DFT results

With r2SCAN+rVV10, we obtain for the etch step (*N)SiF3 + HF(g) + H2O(g) → *NH + H2O(g) + SiF4(g) (HF breaking the last Si-N back bond, with H2O as the proton's relay; once the site has reacted with 2 HF) on β-Si3N4(0001) with 6.0 OH and 6.0 NH per nm² (1.50 nm² cell) (remark: this method missed its lab check on barriers; the reference surface relaxed to a lower form; the surface is metastable, as it has a lower form) a transition-state energy (relative to the separated reactants) of 0.00 eV and a reverse barrier (from the adsorbed products) of 1.68 eV.

Calculations on the reaction Ta-O + CH3OH → Ta-OCH3 + H-O of one molecule with one Ta-O bond in amorphous Ta2O5 network (scission of a representative 2.11 Å bond, with 6 O around the attacked tantalum and 3 Ta around the leaving oxygen, whose other bonds lie 104° and 127° from it) with rev-vdW-DF2 on r2SCAN+rVV10 geometries (remark: barely checked against measurements; a learned potential made the glass; other bonds change too; probably about 0.2 eV too low, to judge by coupled cluster on molecules; the search is unsure in glasses with a metal; the attacked bond doesn't fully break; includes a lasting rearrangement of the glass) yield a transition-state energy (relative to the free gas and the empty glass) of 2.22 eV.